| compound | space group | system | functional | remark | result | lab value |
|---|---|---|---|---|---|---|
| intermetallic NiCu | C2/m | (001)-oriented surface, 8.5 Å film | vdW-DF-cx | doubtful | spin polarisation near the Fermi level -50.30 % | - |
| β-lead(IV) oxide | - | Rh substituting for Pb (RhPb), 1 in 8 | HISS | - | computed widest gap near the Fermi level 0.825 eV; computed gap between filled and empty levels 0.825 eV; largest spin moment on one atom 0.722 μB | undoped PbO2 (β, P42/mnm): optical gap 1.7 eV |
| CoNi3Ge4 (cobalt nickel germanide) | Pm | neutral Co vacancy defect (VCo), 32-atom cell, from the pure elements | hybrid DFT (HSE06) | doubtful: it includes the strain energy of another functional's geometry | formation energy 0.69 eV | - |
| manganese monosulfide | I-4m2 | - | PBEsol+DMFT | - | largest lasting moment of a d shell in the paramagnet 4.704 μB; largest instantaneous moment of a d shell 4.735 μB | - |
| CsY2TlSe4 (cesium yttrium thallium selenide) | P-6m2 | (11-20)-oriented surface, 8.3 Å film | optPBE-vdW | - | ionization potential 4.66 eV | - |
| W3Se2Te4 | P-6m2 | - | hybrid DFT (HSE06) | - | computed widest gap near the Fermi level 0.633 eV; computed gap between filled and empty levels 0.633 eV | - |
| Au2BrI | Cmme | neutral I interstitial, 32-atom cell, from the pure elements | HSE06+D3(BJ) | doubtful: it includes the strain energy of another functional's geometry | formation energy 1.29 eV | - |
| intermetallic NbW4 | C2/m | - | DFT (r2SCAN) | - | lattice constant a 13.15 Å; lattice constant b 4.507 Å; lattice constant c 2.766 Å; density 16.94 g/cm³; mean distance to the nearest neighbour 2.735 Å; β of the conventional cell 98.04 ° | - |
| BaLaZn2Si2 (barium lanthanum zinc silicide) | P-3m1 | Rb substituting for Ba (RbBa), 25% Rb | HISS | - | density of states within about 0.4 eV of the Fermi level 0.344 states/eV per atom | - |
| germanium(IV) selenide | Fdd2 | Sc substituting for Ge (ScGe) (site 1 of 2), 1 in 12 | DFT (r2SCAN) | - | substitution energy -2.78 eV | - |
| Hf5S6Se4 | C2/m | - | PET-OMat-S+D3(BJ) (machine-learned potential) | - | volume 22.8 Å³/atom | - |
| Cu2CdGeSSe3 | Cm | (010) surface, 16.0 Å film | HSEsol | - | ionization potential 6.01 eV | - |
| W3Mo4 | I4/mmm | neutral Mo vacancy (site 2 of 2), 35-atom cell | DFT (r2SCAN) | - | mean outward shift of the defect site's first shell of neighbours -0.018 Å; largest shift of a host atom 0.028 Å | - |
| Sc3ZnAl3Si2 (scandium zinc aluminum silicide) | P-62m | - | HISS | - | computed band gap 0.00 eV | - |
| ScHf3Zn8 | P3m1 | neutral Hf vacancy (next to 4 Hf and 12 Zn), 36-atom cell, from the pure elements | hybrid DFT (HSE06) | doubtful: it includes the strain energy of another functional's geometry | formation energy 1.72 eV | - |
| TiW2NbO8 (titanium tungsten niobium oxide) | Imm2 | (010)-oriented surface, 10.3 Å film | DFT (r2SCAN) | - | surface energy 1.27 J/m2 | - |